At the HSE06 + transition-state theory with r2SCAN prefactors level, interstitial H in a non-crystalline In-Ga-Zn mixed oxide (In:Ga:Zn = 5:1:6 by moles of metal) (independent structural model 7 with 162 atoms) (remark: a learned potential made the glass; the activation energy is too high, to judge by measurements) shows an Ea(D) of the defect (q = +1, 100–400 °C) of 1.08 eV and a base-10 logarithm of the diffusivity prefactor D0 in cm²/s in the +1 charge state, 100–400 °C of -1.7.
At the HSE06 + transition-state theory with r2SCAN prefactors level, interstitial H in amorphous In-Zn-O with an In/Zn atomic ratio of 2/1 (independent structural model 3 with 168 atoms) (remark: a learned potential made the glass; the activation energy is too high, to judge by measurements; the highest saddle's energy is only estimated) shows an Ea(D) of the defect (q = +1, 100–400 °C) of 1.62 eV and a base-10 logarithm of the diffusivity prefactor D0 in cm²/s in the +1 charge state, 100–400 °C of -2.0.